compound	symmetry	system	functional	remark	substitutional energy [eV]
HfTa2Nb3N6	P-6m2	S-on-N substitution (next to 6 Nb), 1 out of 24	HSE06	-	3.2
InAl2N2As	Cm	P-on-N substitution (site 1 of 4), 1 out of 12	PET-OMAD-S (machine-learned potential)	-	0.8
AgBC4N4	P-43m	Y substituting for Ag, 1 in 4	PBEsol	-	-1.8
CrB-type nickel monoboride	-	Br-on-B substitution, 1 out of 12	PET-MAD-S 1.6 (machine-learned potential)	-	6.1
MgTiGa2	P4/mmm	Sn-on-Mg substitution, 1 out of 8	r2SCAN	-	1.0
Mg3Ru3Ga2B	P31m	Mn-on-Mg substitution, 1 out of 9	HSE06	-	-0.2
rocksalt indium phosphide	-	Ag-on-In substitution, 1 out of 16	HSE06	-	1.1
MgCd5SeTe5	Pm	P-on-Se substitution, 1 out of 4	PET-MAD-S 1.6 (machine-learned potential)	-	1.5
wurtzite-stannite MgCu2SiS4	-	Ta-on-Mg substitution, 1 out of 4	HSE06	-	4.2
A15 Ta3Sn	-	Cr-on-Sn substitution, 1 out of 8	GAM	doubtful: it includes the strain energy of another functional's geometry	1.1
TaTi3C4	Cmmm	Mn-on-Ti substitution (site 1 of 2), 1 out of 12	HSE06	doubtful: it includes the strain energy of another functional's geometry	3.7
Pt3Ag5	P4/mmm	Cd substituting for Ag (site 2 of 3), 1 in 20	MACE-MPA-0 (machine-learned potential)	-	-0.5